Calculated properties

orthorhombic Co2Ni [Pnma, no. 62] by r2SCAN => site-resolved magnetic moment (Ni) 0.71 μB
monoclinic S6TiTl2U2 [C2/m, no. 12] by r2SCAN+rVV10 => site-resolved magnetic moment (U) 2.16 μB, site-resolved magnetic moment (Ti) 0.88 μB
rhombohedral Br8Ca3Pu [R-3m, no. 166] by r2SCAN+rVV10 => site-resolved magnetic moment (Pu) 5.51 μB
orthorhombic FeNi [Pmmn, no. 59] by r2SCAN => site-resolved magnetic moment (Fe) 2.96 μB, site-resolved magnetic moment (Ni) 0.77 μB [experiment: Fe0.5Ni0.5 (alloy, Fm-3m): ordered moment 2.54 μB (single crystal, for Fe, 300 K, disordered, neutron scattering), ordered moment 0.67 μB (for Ni, neutron diffraction and magnetometry)]
orthorhombic Cs2FeSe2 [Ibam, no. 72] by r2SCAN+rVV10 => site-resolved magnetic moment (Fe) 3.37 μB, site-resolved magnetic moment (Se) 0.11 μB
monoclinic Br6PbPu [C2/m, no. 12] by r2SCAN+rVV10 => site-resolved magnetic moment (Pu) 4.02 μB
orthorhombic CrGa2O8Pu [Cmmm, no. 65] by r2SCAN+U => site-resolved magnetic moment (Cr) 1.74 μB, site-resolved magnetic moment (Pu) 2.32 μB
rhombohedral AmNa8O18Si6 [R-3m, no. 166] by r2SCAN => site-resolved magnetic moment (Am) 4.58 μB
rhombohedral Cl6PuTl [R-3, no. 148] by r2SCAN+U => site-resolved magnetic moment (Pu) 3.34 μB, site-resolved magnetic moment (Cl) -0.08 μB
tetragonal HfNi3Pt4 [I4/mmm, no. 139] by r2SCAN => site-resolved magnetic moment (Hf) -0.04 μB, site-resolved magnetic moment (Pt) 0.18 μB
orthorhombic F8Li5Ni [Cmmm, no. 65] by r2SCAN+U => site-resolved magnetic moment (Ni) 0.91 μB
Cs2Hg2UBr6 [C2/m] by r2SCAN+rVV10 => site-resolved magnetic moment (U) 1.97 μB
hexagonal NiSc6Si2 [P-62m, no. 189] by r2SCAN => site-resolved magnetic moment (Ni) 0.18 μB, site-resolved magnetic moment (Si) -0.05 μB
tetragonal Co2RhV [P4/mmm, no. 123] by r2SCAN => site-resolved magnetic moment (V) -1.22 μB, site-resolved magnetic moment (Co) 1.63 μB, site-resolved magnetic moment (Rh) 0.19 μB
V3Mn4Al [Pmmm] by r2SCAN => site-resolved magnetic moment (Al) -0.11 μB
rhombohedral Pu3Rb4S8Sc [R-3m, no. 166] by r2SCAN+rVV10 => site-resolved magnetic moment (Sc) 0.03 μB, site-resolved magnetic moment (Pu) 4.73 μB